First-principles data

PBEsol (partly with r²SCAN force constants) + T-matrix and Boltzmann transport gives an erbium substitutional on indium in zinc-blende indium monoarsenide [F-43m] (neutral point defects, number density 1·10²⁰ cm⁻³) (remark: the same calculation in r2SCAN missed its lab check; the host's gap nearly or wholly closes in this functional) an avg. phonon-defect relaxation rate 1/τ_def (f = 0.5 THz) of 0.40 ns⁻¹, an avg. phonon-defect relaxation rate 1/τ_def (f = 1 THz) of 30 ns⁻¹, an avg. phonon-defect relaxation rate 1/τ_def (f = 1.5 THz) of 49 ns⁻¹ and an avg. phonon-defect relaxation rate 1/τ_def (f = 2 THz) of 29 ns⁻¹. LDA gives antipolar orthorhombic (Pbca) ZrO2 with Gd on 3.12% of the cation sites and Nb on 3.12% of the cation sites (stress-free, one quasi-random Zr30GdNbO64 cell) (remark: not checked against measurements) a min(a_pc, b_pc, c_pc) of 4.992 angstrom, a pseudocubic lattice parameter b_pc, with a_pc ≤ b_pc ≤ c_pc of 5.036 angstrom and a max(a_pc, b_pc, c_pc) of 5.215 angstrom. (RPA+rSE)@PBEsol//r²SCAN+rVV10 gives the reaction HF(g) → HF(surface, split or whole) on rearranged form of amorphous SiO2 with OH, after adsorbing 4.1 HF per nm² (1.45 nm² cell) (remark: not checked against measurements; a rebuilt layer, which a real surface needn't reach; one patch of a glass that a learned potential made) an integral reaction energy at this coverage, averaged from zero coverage of -0.93 eV. B2GP-PLYP-D3(BJ)//ωB97X-D3(BJ) predicts that the gas-phase EI fragmentation MoF(NH2) + e⁻ → [Mo(NH2)]⁺ + F + 2e⁻ (remark: not checked against measurements) has a thermodynamic threshold (T = 0 K) of 12.34 eV. r²SCAN+rVV10//rev-vdW-DF2 predicts that the reaction Rh(acac)(cod)* → Rh(CH3C(O)CHC(CH2)O)(cod)* + H* on Rh(111) precovered with 5.7 NH per nm² (1.57 nm² cell, acac: acetylacetonate, cod: 1,5-cyclooctadiene) (remark: the same calculation in rev-vdW-DF2 missed its lab check on clean surfaces' barriers; the slab's lower magnetic state isn't used; it binds differently on the clean surface) has a coverage-induced shift of the transition-state energy from its clean-surface value, both relative to the gas phase of 2.29 eV. ωB97M-V//ωB97X-D3(BJ) gives gaseous SiH2Et2 (name: diethylsilane) (remark: not checked against measurements) a VIE of 10.23 eV and an IE_ad of 9.28 eV. PW6B95-D3(BJ)//ωB97X-D3(BJ) gives the gas-phase oxidative addition of SiH2Cl2 to RhCl(PF3) to form Rh(SiH2Cl)Cl2(PF3) (remark: the same calculation in ωB97M-V missed its lab check on activation energies) a 298 K enthalpy of the transition structure for elementary step 2 of 2 on the singlet PES relative to infinitely separated reactants of -90.5 kJ/mol. PBEsol predicts that rutile-phase TiO2 containing 2 Y in place of Ti and 1 vacant O site per 8 formula units (most stable structure found, C2 symmetry, monodomain (110) film epitaxially constrained to MoO2, axes referred to ideal rutile with a ≤ b, evaluated at fixed strain and 0 K) (remark: the same calculation in r2SCAN+rVV10 missed its lab check; the rutile cell is partly reconstructed; functionals give different space groups; for one orientation of the dopants; undoped rutile TiO2 comes out much too soft) has an orientationally averaged static dielectric constant of 37.3, an out-of-plane static κ of 10.3, a static dielectric tensor component ε_aa of 42.9, a b-axis static dielectric constant of 42.9 and a static permittivity parallel to the c axis of 26.0.